Simulation summary

| Crystal | Case | Method | Remark | Bond dissociation energy at 0 K [eV] |
|---|---|---|---|---|
| the gas-phase dissociation Zn(dmp)2 → Zn(dmp) + dmp | dmp: 3-dimethylaminopropyl | PBE0-D3(BJ)//ωB97X-D3(BJ) | not checked against measurements | 3.18 |
| gas-phase ZrCl3(hmds) → ZrCl3 + hmds | hmds: bis(trimethylsilyl)amido | r2SCAN-D4//ωB97X-D3(BJ) | not checked against measurements | 4.43 |
| gas-phase dissociation Cr(CO)5(CNMe) → Cr(CO)5 + CNMe | CNMe: methyl isocyanide | PBE0-D3(BJ)//ωB97X-D3(BJ) | not checked against measurements | 2.04 |
| gas-phase dissociation IrCp(NCMe) → Ir(NCMe) + Cp | NCMe: acetonitrile | ωB97M-V//ωB97X-D3(BJ) | not checked against measurements | 4.67 |
| loss of the hfac ligand from gas-phase TaCl4(hfac) to give TaCl4 | hfac: hexafluoroacetylacetonato | PBE0-D3(BJ)//ωB97X-D3(BJ) | not checked against measurements | 4.16 |
| gas-phase dissociation Cu(OH)(iPr-amd) → Cu(iPr-amd) + OH | iPr-amd: N,N'-diisopropylacetamidinato | r2SCAN-D4//ωB97X-D3(BJ) | not checked against measurements | 3.58 |
| gas-phase dissociation ScCl3(PMe3) → ScCl2(PMe3) + Cl | - | ωB97M-V//ωB97X-D3(BJ) | not checked against measurements | 5.35 |
| the gas-phase dissociation S(NHMe)(NEtMe) → S(NHMe) + NEtMe | - | PBE0-D3(BJ)//ωB97X-D3(BJ) | not checked against measurements | 2.00 |
| gas-phase dissociation AlMe2(OPh) → AlMe2 + OPh | - | CCSD(T)//ωB97X-D3(BJ) | not checked against measurements | 4.48 |
| the gas-phase dissociation ZrCl3(hfac) → ZrCl2(hfac) + Cl | hfac: hexafluoroacetylacetonato | B2GP-PLYP-D3(BJ)//ωB97X-D3(BJ) | not checked against measurements | 3.76 |
| gas-phase dissociation La(NHMe)3 → La(NHMe)2 + NHMe | - | PBE0-D3(BJ)//ωB97X-D3(BJ) | not checked against measurements | 3.50 |
| the gas-phase dissociation Mg(NH2)(NHtBu) → Mg(NHtBu) + NH2 | - | PBE0-D3(BJ)//ωB97X-D3(BJ) | not checked against measurements | 3.39 |